First-principles data

tantalum disilicide in P3212, scandium replacing tantalum (ScTa), 1 of 9 replaced / SCAN+rVV10 (remark: doubtful: it includes the strain energy of another functional's geometry) / substitution energy 0.08 eV
disilver carbonate in P21/m, gold replacing silver (AuAg), 1 of 12 replaced / HSE06 (remark: doubtful: it includes the strain energy of another functional's geometry) / substitution energy 0.61 eV
IrCa4 in I41/amd, nickel replacing iridium (NiIr), 1 of 6 replaced / HSE06 / substitution energy 1.10 eV
Ga3Ba2Si in P-6m2, aluminum replacing silicon (AlSi), 1 of 4 replaced / PET-OMat-S (machine-learned potential) / substitution energy 0.12 eV
rock salt indium mononitride in Fm-3m, bismuth replacing indium (BiIn), 1 of 16 replaced / HSE06 (remark: doubtful: it includes the strain energy of another functional's geometry) / substitution energy 1.99 eV
MgSc2Au in P4/mmm, Mn substituting for Mg, 1 in 8 / PBEsol / substitution energy 0.23 eV
Ra2VNbO6 in I4/mmm, La substituting for Ra, 1 in 6 / SOGGA (remark: not the ground state; doubtful: it includes the strain energy of another functional's geometry) / substitution energy -0.98 eV
NaCl-type stannous selenide, phosphorus replacing selenium (PSe), 1 of 16 replaced / HSE06 (remark: doubtful: it includes the strain energy of another functional's geometry) / substitution energy 1.23 eV
AgPt2Zr in I4/mmm, iridium replacing platinum (IrPt), 1 of 16 replaced / r2SCAN-L (remark: doubtful: it includes the strain energy of another functional's geometry) / substitution energy 0.51 eV
SrMgPd2Ga in I-4m2, Zn substituting for Ga, 1 in 5 / LDA (remark: doubtful: it includes the strain energy of another functional's geometry) / substitution energy 0.49 eV
nickel, substitutional vanadium, 1 of 27 replaced / MACE-MPA-0 (machine-learned potential) / substitution energy -0.91 eV
SnMo3S7Te in P3m1, scandium replacing molybdenum (ScMo) (site 1 of 3), 1 of 9 replaced / r2SCAN (remark: doubtful: it includes the strain energy of another functional's geometry) / substitution energy -1.16 eV